Simulation summary

With GGA-PBEsol, we obtain for TiSiO4 in Cmmm a cell volume per atom of 9.1 Å³/atom.